Crystal; Case; Theory; Smallest-magnitude principal component of the carbon-13 HFC tensor [MHz]; A(¹³C) principal value (second largest in magnitude) [MHz]; ¹³C hyperfine tensor eigenvalue with the largest absolute value [MHz]; Core polarisation term of the ¹³C isotropic HFCC [MHz]
beta-silicon carbide; Ag replacing Si, 3C polytype, charge -1, spin 1, about C3v symmetry, nucleus: C with 3 Si at 1.81 Å and 1 Ag at 2.12 Å, 3.52 Å from the atom with the most spin; hybrid DFT (HSE06); -2.15; -2.15; -4.99; -1.22
cubic diamond (carbon); substitutional Tc impurity, charge 0, spin 1/2, about D2d symmetry, nucleus: C with 4 C at 1.51 to 1.56 Å, 2.57 Å from the atom with the most spin, mean of 4 alike; hybrid DFT (HSE06); 34.8; 35.0; 43.7; -1.94